crystal  space group  case  theory  remark  result
NiTaHf2Si4  Pm, #6  -  DFT-PBE  -  electronic density of states near the Fermi level (within about 0.2 eV) 0.445 states/eV per atom
YCI  -  free-standing 2D crystal, uniaxial Δa/a0 = +3%, with a the shortest lattice vector  DFT-PBE  -  work function φ 4.37 eV
HfTi3O8  Cmmm  +3% biaxial strain in the (100) plane, other dimensions held  DFT-PBEsol  -  hole effective mass mh* harmonically averaged over directions 2.527 m0; E_strain 33.59 meV/atom; mean in-plane stress σ∥ (positive = tensile) 15.76 GPa
Sb2RuFeO6  R3, #146  -  revTPSS  doubtful: it includes the strain energy of another functional's geometry  E_f -1.04 eV/atom